Computed values

crystal  space group  theory  molecular H2O adsorption energy (DFT, r2SCAN) [eV]
Au4Ta5C3(0001) slab  P-3m1  DFT (r2SCAN)  -0.32